Computed values

## CoCs2F6Na in R-3m, no. 166, Mg on the Na site (Mg_Na), substituted fraction x = 1/4
r²SCAN0 results
calculated gap between filled and empty levels: 0.000 eV
net spin moment of the cell: 15 μB
largest spin moment on one atom: 3.370 μB

## Ag5Au3O8 in P-1
PBEsol results
remark: doubtful: it relaxed to a cell whose proportions differ from the given one's by over 8%
volume: 15 Å³ per atom

## Pd2Se6Te in P-31m, no. 162
SevenNet-l3i5 (machine-learned potential) results
volume: 22 Å³ per atom

## (001) Cu3NiPt2 surface in I41/amd, no. 141, t_film = 11.0 Å
r²SCAN+rVV10 results
density of states within about 0.2 eV of the Fermi level: 0.955 states/eV per atom

## RuRhCo in P3m1, neutral Ru-on-Co antisite, 27-atom cell
PBEsol results
remark: doubtful
net spin moment of the cell: 10.5 μB

## MnRuFeAl in R3m
HSEsol results
density of states within about 0.4 eV of the Fermi level: 0.429 states/eV per atom
spin polarisation near the Fermi level: -21.16 %
largest spin moment on one atom: 3.845 μB

## PdAu in Pmma, (100) surface, 11.7 Å film
HSE06 results
remark: doubtful: the k-mesh, or the interpolation on it, may be too coarse
work function: 5.3 eV

## AsLa4S2Sn in P2/m, no. 10, P on the As site (P_As), substituted fraction x = 1/4
r2SCAN results
density of states within about 0.4 eV of the Fermi level: 0.328 states/eV per atom